DFT results

Within r2SCAN, Zr4CuGa [P4/mcc, no. 124] is found to have a ρλ figure of merit along the worst transport axis of 21.3 ×10⁻¹⁶ Ω m² and a spin polarization of the current of 8 %.

Within r2SCAN, La3Sn2Ge2 [Immm, no. 71] is found to have a density of electronic states at εF of 0.46 per eV per atom.

NiPt3B2 [Pm, no. 6] was studied in r2SCAN, where its single-crystal elastic constant C46 equals -8.8 GPa.

Within r2SCAN, YPd3AuB [P6/mmm, no. 191] is found to have an Y 4d orbital occupancy per atom of 1.8, a centroid of the occupied Y 4d PDOS (EF = 0) of -3.10 eV, a Pd 4d orbital occupancy per atom of 9.2, a centroid of the occupied Pd 4d PDOS (EF = 0) of -3.84 eV, an Au 5d orbital occupancy per atom of 9.7 and a centroid of the occupied Au 5d PDOS (EF = 0) of -4.64 eV.

Within r²SCAN+U, MnPdO4 [P21/c, no. 14] is found to have a total magnetic moment per atom of 0.0 μB/atom.

Cs3NaNp3S8 [R-3m, no. 166] was studied in r²SCAN+rVV10 shifted to the HSE06 gap, where its theoretical blueshift of the absorption onset from the bandgap equals 0.24 eV, its photon energy at which the direct absorption coefficient reaches 10 μm⁻¹ equals 3.04 eV, its direct contribution to the absorption coefficient at 589 nm equals 0.00 per μm and its ideal solar cell efficiency η (thickness L = 0.5 μm, direct absorption) equals 12.9 %.

Within r2SCAN, MgTaRuIr [F-43m, no. 216] is found to have a K0 of 233 GPa.

Within r2SCAN, K3ReTeO8 [R3m] is found to have an E_form of -1.8 eV atom⁻¹.